Computed values

1. B4O5S in C2: diffusion Monte Carlo on cohesion (with LDA's fixed nodes, against r2SCAN+rVV10) correction by diffusion Monte Carlo to the cohesive energy -0.10 eV per atom
2. (101) PdF4 surface in Fdd2: r2SCAN (remark: may be polar) surface energy 0.4 J/m2
3. Sr2La2FeTi3SiN7 in P21/m: r2SCAN bulk modulus 119 GPa
4. K4HfTi3Te8 in R-3m: r2SCAN (remark: the magnetic order is undecided) net moment 0.2 μB/atom